First-principles data

Within one-shot HSE06 on r2SCAN+rVV10 orbitals and geometries, an unsupported 6-cation-layer (010) slab cleaved from ferroelectric o-Hf<sub>0.5</sub>Zr<sub>0.5</sub>O<sub>2</sub> (Pca21) (polar axis c, Hf and Zr in alternate planes, with 3 H2O taken up on each face per 27 Å² cell) (remark: the same calculation in r2SCAN+rVV10 missed its lab check) is found to have a specific surface energy (mean of both faces, relative to the crystal and free H2O at 0 K) of -0.33 J/m^2. Within r2SCAN+rVV10 on rescaled PBEsol geometries, the (7 11 9) facet of TiN [Fm-3m] (unreconstructed, vicinal to Ti-ended (111), second lowest-energy edge termination in PBEsol at midway chemical potentials, whose least coordinated atom is Ti with 2 neighbours, stoichiometric) (remark: not checked against measurements; run without spin, though a magnetic state lies lower) is found to have a specific surface energy (chemical potentials midway between the pure elements' limits) of 4.41 J/m^2. Within PBEsol on r2SCAN+rVV10 geometries, a freestanding (100)-oriented tetragonal HfO<sub>2</sub> (P42/nmc) thin film with a thickness of 5 cation layers (indexed on a 3.6 × 3.6 × 5.2 Å cell, bare) (remark: not checked against measurements; it may have no barrier to the lower form; only metastable) is found to have a specific surface energy (mean of both faces) of 1.61 J/m^2, an energy with respect to the bulk monoclinic (P21/c) phase of 872.5 meV per cation and an absolute value of the vacuum-level discontinuity across the film of 0.00 eV. an unsupported ultrathin film of alpha-phase Al<sub>2</sub>O<sub>3</sub> (corundum, R-3c) consisting of 6 cation layers parallel to (11-20) (indexed on a 4.8 × 4.8 × 13.0 Å cell, with 1 × (O replaced by 2 Cl) on each face per 36 Å² cell) was studied in one-shot HSE06 on r2SCAN+rVV10 orbitals and geometries (remark: not checked against measurements), where its specific surface energy (mean of both faces, relative to the crystal and free HCl and H2O at 0 K) equals 1.50 J/m^2, its relative energy with respect to bulk α (corundum-type, R-3c) and isolated HCl and H<sub>2</sub>O molecules at 0 K equals 277.4 meV per cation, its E(products) − E(reactants) per O replaced by 2 Cl when the clean slab reacts with HCl and liberates H<sub>2</sub>O equals -1.390 eV and its ionisation energy change ΔIE from the bare film (bulk band-edge reference, two-face average) equals -0.49 eV. Within LDA on r2SCAN+rVV10 geometries, a free-standing (110) film of 8 cation layers cut from cubic (fluorite, Fm-3m) CeO2 (with 1 × (3 O replaced by 2 N) on each face per 42 Å² cell) (remark: not checked against measurements) is found to have a specific surface energy (mean of both faces, relative to the crystal and free NH3 and H2O at 0 K) of 3.36 J/m^2, an energy relative to the bulk cubic (fluorite, Fm-3m) phase and free NH3 and H2O at 0 K of 1091.0 meV per cation, a reaction energy per 3 O replaced by 2 N in the bare film, consuming NH<sub>3</sub> and releasing H<sub>2</sub>O (negative if favorable) of 5.242 eV and an absolute value of the vacuum-level discontinuity across the film of 0.00 eV. a free-standing (10-10) film of 10 cation layers cut from α (corundum, R-3c) Ga2O3 (indexed on a 5.0 × 5.0 × 13.4 Å cell, with 7 H2O taken up on each face per 67 Å² cell) was studied in r2SCAN on r2SCAN+rVV10 geometries (remark: the same calculation in r2SCAN+rVV10 missed its lab check), where its specific surface energy (mean of both faces, relative to the crystal and free H2O at 0 K) equals -0.48 J/m^2 and its [E(slab + n H<sub>2</sub>O) − E(bare slab) − n E(H<sub>2</sub>O)]/n equals -1.347 eV. Within r2SCAN on r2SCAN+rVV10 geometries, a free-standing (10-11) La<sub>2</sub>O<sub>3</sub> slab (hexagonal, P-3m1) comprising 6 cation layers (indexed on a 3.9 × 3.9 × 6.1 Å cell, 2×1 cell, with 3 H2O taken up on each face per 55 Å² cell) (remark: the same calculation in r2SCAN+rVV10 missed its lab check) is found to have a specific surface energy (mean of both faces, relative to the crystal and free H2O at 0 K) of -0.41 J/m^2 and a [E(slab + n H<sub>2</sub>O) − E(bare slab) − n E(H<sub>2</sub>O)]/n of -1.942 eV. a freestanding (110)-oriented tetragonal ZrO<sub>2</sub> (P42/nmc) thin film with a thickness of 6 cation layers (indexed on a 3.6 × 3.6 × 5.2 Å cell, with 2 × (O added as a peroxide) on each face per 26 Å² cell) was studied in r2SCAN+rVV10 (remark: not checked against measurements; it may have no barrier to the lower form; only metastable), where its specific surface energy (mean of both faces, relative to the crystal and free O2 at 0 K) equals 1.95 J/m^2, its formation energy relative to monoclinic P21/c bulk and gas-phase O<sub>2</sub> at 0 K equals 596.4 meV per cation, its E<sub>rel</sub> with respect to the lowest minimum located for this film equals 16 meV per cation and its absolute value of the vacuum-level discontinuity across the film equals 0.01 eV. an unsupported (101) slab of rutile SnO<sub>2</sub> (space group P42/mnm) containing 3 cation layers (bare) was studied in PBEsol on r2SCAN+rVV10 geometries (remark: not checked against measurements), where its specific surface energy (mean of both faces) equals 1.57 J/m^2, its total energy referenced to the bulk rutile structure (space group P42/mnm) equals 888.6 meV per cation and its absolute value of the vacuum-level discontinuity across the film equals 0.00 eV. a free-standing (0001) film of 10 cation layers cut from wurtzite (P63mc) ZnO (2×2 cell, with 2 × (OH⁻ added on the positive face and H⁺ added on the negative face) per 36 Å² cell) was studied in r2SCAN on r2SCAN+rVV10 geometries (remark: not checked against measurements), where its specific surface energy (mean of both faces, relative to the crystal and free H2O at 0 K) equals 0.49 J/m^2, its total energy minus the energies of bulk wurtzite (B4, P63mc) and isolated H<sub>2</sub>O at 0 K equals 55.2 meV per cation and its E<sub>ads</sub> per charge pair put on the faces of the bare film by taking up H<sub>2</sub>O (negative if favourable) equals -3.427 eV. The (597) surface of CoSi<sub>2</sub> (fluorite structure, unreconstructed, terrace ending in a whole Si-Co-Si layer, vicinal to (111), third lowest-energy edge termination in PBEsol at midway chemical potentials, whose least coordinated atom is Co with 4 neighbours, with 1 fewer Si atom per period than the crystal and its terraces would have) was studied in DFT-PBEsol (remark: not checked against measurements), where its specific surface energy (chemical potentials midway between the pure elements' limits) equals 2.11 J/m^2. Measurements on Co (Fm-3m) find a mean surface energy of 2.282 J/m² (high temperature, near melting point). The (30-34) surface of Co [P6<sub>3</sub>/mmc] (unreconstructed, terrace ending in a close pair of planes, vicinal to (10-11), second lowest-energy edge termination in PBEsol, whose least coordinated atom is Co with 7 neighbours) was studied in LDA on rescaled PBEsol geometries (remark: not checked against measurements), where its specific surface energy equals 3.22 J/m^2. a free-standing (100) film of 8 cation layers cut from rock salt (Fm-3m) GaN (2×2 cell, with 3 H2O taken up on each face per 36 Å² cell) was studied in one-shot HSE06 on r2SCAN+rVV10 orbitals and geometries (remark: the same calculation in r2SCAN+rVV10 missed its lab check; it may have no barrier to the lower form; only metastable), where its specific surface energy (mean of both faces, relative to the crystal and free H2O at 0 K) equals -1.01 J/m^2 and its [E(slab + n H<sub>2</sub>O) − E(bare slab) − n E(H<sub>2</sub>O)]/n equals -1.507 eV. Within one-shot HSE06 on r2SCAN+rVV10 orbitals and geometries, an unsupported (110) slab of rutile GeO<sub>2</sub> (space group P42/mnm) containing 4 cation layers (2×1 cell, with 1 × (O added as a peroxide) on each face per 36 Å² cell) (remark: not checked against measurements) is found to have a specific surface energy (mean of both faces, relative to the crystal and free O2 at 0 K) of 1.71 J/m^2, a formation energy from bulk rutile (P42/mnm) and free O<sub>2</sub> molecules at 0 K of 478.7 meV per cation, a ΔE per O added as peroxide (from bare film + O<sub>2</sub>, ΔE < 0 favourable) of 1.534 eV and an ionisation energy change ΔIE from the bare film (bulk band-edge reference, two-face average) of 0.13 eV.